{"formula": "diffusion of Mn along the Cu(111)–Mo(110) coincidence boundary", "case": "CSL-type match of 10:8 surface cells, in-plane rotation 5.3°, Mo strain 0.3% and -1.7%", "xc": "DFT (PBEsol)", "remark": "the same calculation in r2SCAN missed its lab check; an idealized interface", "excess energy of Mn on a substitutional site over the most favorable Mn configuration there [eV]": 0.00, "relative energy of the substitutional Mn–vacancy pair on Cu sites, referenced to the most stable Mn state there [eV]": 1.05}
{"formula": "Mn grain boundary diffusion along the Σ9 (114)[1-10] symmetric tilt boundary in fcc Cu", "xc": "r2SCAN meta-GGA", "remark": "this method missed its lab check", "excess energy of Mn on a substitutional site over the most favorable Mn configuration there [eV]": 0.00, "relative energy of the substitutional Mn–vacancy pair on Cu sites, referenced to the most stable Mn state there [eV]": 0.86, "ΔE_int for Mn (interstitial or interstitialcy, relative to the most stable Mn state there) [eV]": 1.76}